When BaLuPt (space group P4/nmm) is calculated with r²SCAN+rVV10, the formation energy from the elements is -0.8 eV atom⁻¹. When the ScCuGe (11-21) surface (space group No. 189) is calculated with r²SCAN, the ΔE_ads of undissociated CH₄ at the r²SCAN level is -0.35 eV.